Formula & Symmetry & Case & Theory & Result & observed \\
\hline
Ni8Bi8SI & P4 & - & r2SCAN+rVV10 & density 9.54 g/cm³; energy above competing phases -3 meV/atom; cohesive energy 3.70 eV/atom; states at Fermi level 0.51 per eV per atom & - \\
Pd2CdZn & P4/mmm & - & r2SCAN & density 10.46 g/cm³; energy above competing phases 51 meV/atom; cohesive energy 3.17 eV/atom; states at Fermi level 0.21 per eV per atom & - \\
FeB-type LaSi & - & - & r2SCAN & lowest plasma frequency of any direction 2.47 eV; highest plasma frequency of any direction 3.58 eV; root-mean-square Fermi velocity 3.33 10⁵ m/s; resistivity times mean free path 19.5 10⁻¹⁶ Ω m²; resistivity times mean free path, along the best axis 14.2 10⁻¹⁶ Ω m²; resistivity times mean free path, along the worst axis 29.0 10⁻¹⁶ Ω m² & - \\
Rh2IrH & P-3m1 & - & r2SCAN & energy of formation 0.0 eV per atom & - \\
Ba2HgTe & Fm-3m & wavelength: 800, thickness: 10 & PBEsol & yellowness b* -27; chroma C* 30; share of sunlight that a flat surface absorbs 50 %; transmittance of daylight through a film 10 nm thick 77 %; width of the hyperbolic range of photon energy 0.00 eV; contrast of the reflectance between polarisations at 800 nm 0 points & - \\
Y2MgSe4 & P2/m & - & r2SCAN+rVV10 & energy of formation -1.9 eV per atom & - \\
NbSe2Cl2 & P-1 & - & derived from perturbation theory for the dielectric response (r2SCAN) & birefringence within the layers 0.053 & - \\
Ge4As2Te7 & R-3m & - & HSE06 & calculated band gap 0.3 eV & - \\
bismuthinite (Bi2S3) & Pnma & - & r2SCAN+rVV10 & density 6.81 g/cm³; energy above competing phases -83 meV/atom; cohesive energy 3.32 eV/atom & density 6.8 g/cm³ (bismuthinite), cohesive energy 1393.7 kJ/mol (298.15 K, enthalpy of atomisation at 298 K) \\
Pb2SnF6 & Aem2 & - & r2SCAN & electronic permittivity by r2SCAN 3.45 & - \\
CaRh3B2 & P6/mmm & - & isotropic Eliashberg theory in r2SCAN & superconducting temperature by isotropic Eliashberg theory in r2SCAN 0.0 K & - \\
NiCuZn & I4mm & - & r2SCAN & resistivity at 300 K of a square wire 8 nm wide in r2SCAN 15.1 μΩ cm & - \\
AlRhV2O8 & Cm & - & r2SCAN & electronic permittivity 7.58; lowest optical vibration at Γ 90 cm⁻¹; lowest polar vibration 114 cm⁻¹; static birefringence 5.18 & - \\
CaSbBr & P4/nmm & - & r2SCAN+rVV10 & net moment 0.0 μB per atom & - \\
AgOCN & P21/m & - & HSE06 & calculated least direct gap 4.67 eV & - \\
Sc5Re2C7 & Cmmm & - & r2SCAN+rVV10 & spin polarisation of the current, negative for the minority spin 0.0 %; root-mean-square Fermi velocity 4.73 10⁵ m/s; lowest plasma frequency of any direction 1.16 eV; resistivity times mean free path 28.2 10⁻¹⁶ Ω m²; resistivity times mean free path, along the best axis 16.9 10⁻¹⁶ Ω m²; resistivity times mean free path, along the worst axis 141.0 10⁻¹⁶ Ω m² & - \\
CdI2-type MgI2 & P-3m1 & - & HSE06 & calculated band gap 4.4 eV & - \\
ThCoBeGa2 & I4mm & - & r2SCAN & largest atomic moment 1.27 μB; magnetisation 0.00 T; size of the spin polarisation at Fermi level 0.0 %; lead of parallel spins over the best other order -31 meV per magnetic atom & - \\
Ir3Zn2Ge & P-3m1 & - & r2SCAN & net moment 0.0 μB per atom & - \\
K2P3 & Fmmm & - & r2SCAN+rVV10 & net moment 0.0 μB per atom & - \\
Li2TiCl6 & P-31m & - & DD-r2SCANH & calculated band gap 3.9 eV & - \\
KMg4As3 & R-3m & - & PBE & energy of formation -0.6 eV per atom & - \\
RaCaRh2H6 & P4/mmm & - & r2SCAN & density 7.10 g/cm³; cohesive energy 3.35 eV/atom; states at Fermi level 0.187 per eV per atom & - \\
Ni2Hf2SeS3 & P3m1 & - & r2SCAN+rVV10 & calculated band gap 0.1 eV & - \\